Calculated properties

We ran r2SCAN on BaMgO2 (No. 51) and found that its ρ is 4.303 g/cm^3 and its average distance from Ba to its 6 nearest neighbors is 2.668 Å.

When Mn2IrB2 (No. 65) is calculated with r2SCAN, the ρ is 10.68 g/cm^3, the mean nearest-neighbor separation is 2.059 Å, the length of lattice vector a is 2.973 Å, the cell parameter along the b axis is 10.95 Å, the c-axis length is 3.093 Å and the average distance from the Ir site to its 2 nearest neighbors is 2.248 Å.

When B4As3P (No. 8) is calculated with r2SCAN, the ρ is 4.715 g/cm^3, the mean nearest-neighbor separation is 2.016 Å, the length of lattice vector a is 12.42 Å, the cell parameter along the b axis is 3.322 Å, the c-axis length is 5.755 Å and the conventional unit cell angle β is 117.6 °.

We ran r2SCAN on ScPdNi4 (No. 216) (+1.5% uniaxial strain along [110]) and found that its ρ is 8.452 g/cm^3, its mean nearest-neighbor separation is 2.495 Å, its minimum distance from Pd to its nearest neighbors is 2.766 Å, its longest Pd–neighbour distance in the first coordination sphere is 2.930 Å and its average Poisson strain is -0.430 %.

When LiGaO2 (No. 141) is calculated with r2SCAN, the ρ is 5.209 g/cm^3, the mean nearest-neighbor separation is 1.971 Å, the length of lattice vector a is 4.034 Å, the c-axis length is 8.514 Å and the average distance from the Ga site to its 6 nearest neighbors is 2.001 Å. Experimentally, LiGaO2 (orthorhombic, class 2mm, Pna21) has a density of 4.19 g/cm³.

When Sn (No. 69) is calculated with r2SCAN, the ρ is 7.229 g/cm^3, the mean nearest-neighbor separation is 3.277 Å, the length of lattice vector a is 3.332 Å, the cell parameter along the b axis is 5.643 Å, the c-axis length is 5.801 Å and the average distance from the Sn site to its 12 nearest neighbors is 3.437 Å. Experiment gives Sn (white, I41/amd) a density of 7298 kg/m³, or 7.298 g/cm³ (293 K).

We ran r2SCAN on LaNi2Ag3 (P6/mmm) and found that its ρ is 8.868 g/cm^3, its mean nearest-neighbor separation is 2.735 Å, its length of lattice vector a is 5.392 Å, its c-axis length is 4.312 Å and its average distance from the Ni site to its 12 nearest neighbors is 2.886 Å.

When V3WSi2 (No. 42) is calculated with r2SCAN, the ρ is 8.081 g/cm^3, the mean nearest-neighbor separation is 2.463 Å, the length of lattice vector a is 4.843 Å, the cell parameter along the b axis is 8.178 Å, the c-axis length is 8.152 Å and the average distance from the V site to its 15 nearest neighbors is 2.844 Å.

When Pt2ZnAl (No. 123) is calculated with r2SCAN, the ρ is 14.08 g/cm^3, the mean nearest-neighbor separation is 2.676 Å, the length of lattice vector a is 3.999 Å, the c-axis length is 3.558 Å and the average distance from the Zn site to its 12 nearest neighbors is 2.727 Å.

We ran r2SCAN on TiHfAu (No. 164) and found that its ρ is 12.93 g/cm^3, its mean nearest-neighbor separation is 2.789 Å, its length of lattice vector a is 4.701 Å, its c-axis length is 5.680 Å and its average distance from the Hf site to its 14 nearest neighbors is 3.043 Å.

When Ta3NbPt4 (Fmm2) is calculated with r2SCAN, the ρ is 18.15 g/cm^3, the mean nearest-neighbor separation is 2.784 Å, the length of lattice vector a is 5.576 Å, the cell parameter along the b axis is 9.274 Å, the c-axis length is 10.02 Å and the average distance from Nb to its 12 nearest neighbors is 2.841 Å.

When Ga4PN3 (No. 160) is calculated with r2SCAN, the ρ is 5.479 g/cm^3, the mean nearest-neighbor separation is 1.991 Å, the length of lattice vector a is 3.335 Å, the c-axis length is 33.22 Å and the average distance from the N site to its 4 nearest neighbors is 1.999 Å.